Within PBEsol, dihafnium silicide [I4/mcm] (+1.2% biaxial strain in the (001) plane) is found to have a lowest ω_opt(Γ) (< 0 if imaginary) of 106.5 cm^-1.

Ti3Sb (titanium antimonide) [Cmcm] was studied in PBEsol, where its lowest ω_opt(Γ) (< 0 if imaginary) equals 78.63 cm^-1.

Within PBEsol, FrKCl2 (francium potassium chloride) [R-3m] is found to have a lowest ω_opt(Γ) (< 0 if imaginary) of 60.49 cm^-1, a mean electronic dielectric constant ε_∞ of 2.552, a zero-frequency electronic refractive index (directional average) of 1.597 and a birefringence Δn (n_e − n_o) of 0.006.

Within PBEsol, Co2Ge2Si [P-3m1] is found to have a lowest ω_opt(Γ) (< 0 if imaginary) of 148.3 cm^-1, a ρ_ab (phonon-limited, 300 K) of 44.32 μΩ·cm, a phonon-limited electrical resistivity ρ_c at room temperature of 46.72 μΩ·cm, a λ of 0.379 and an electron mean free path at room temperature of 4.963 nm.

Within MACE-MPA-0 (machine-learned potential), intermetallic Fe2CoPd2Ni [P4mm] is found to have a lowest ω_opt(Γ) (< 0 if imaginary) of 82.04 cm^-1.

Cd6S5Se [P3m1] was studied in PBEsol, where its lowest ω_opt(Γ) (< 0 if imaginary) equals 23.75 cm^-1.

Within PBEsol, Ga4CO4 [I-4] is found to have a lowest ω_opt(Γ) (< 0 if imaginary) of 150.8 cm^-1, a mean electronic dielectric constant ε_∞ of 4.470, a zero-frequency electronic refractive index (directional average) of 2.114 and a birefringence Δn (n_e − n_o) of 0.049.

Within HSE06, ZnCrO3 (zinc chromium oxide) [R-3] (remark: doubtful: the run may have ended in a false, metastable or unconverged electronic or spin state) is found to have a lowest ω_opt(Γ) (< 0 if imaginary) of -1290 cm^-1.